Crystal	Case	Theory	Remark	Result
unpassivated (101̄0) face of wurtzite ZnO	ordered monolayer of the phosphonic acid C6H7O3P (R-PO(OH)2 → RPO3H* + H*, R = phenyl, H* on a surface anion), grafting density 2.39 molecules/nm², 2 per simulation cell	r2SCAN+rVV10 on rev-vdW-DF2 geometries	this kind of calculation missed its lab check; such changes were mostly too negative; protons moved, so the layer isn't quite the equation's product	change in work function on coating (the step in the vacuum level, with no band bending) -0.08 eV
*CHNH₂ → *CNH₂ + *H on Ni₂Al₃(101̄1) (Al-terminated)	-	harmonic transition-state theory on optB88-vdW//rev-vdW-DF2	the same calculation in rev-vdW-DF2 missed its lab check on barriers	log10 of the forward rate constant in s⁻¹ (200 °C) -1.2; log10 of the forward rate constant in s⁻¹ (300 °C) 1.3; log10 of the forward rate constant in s⁻¹ (400 °C) 3.2; log10 of the backward rate constant in s⁻¹ (300 °C, per site at unit coverages) 0.3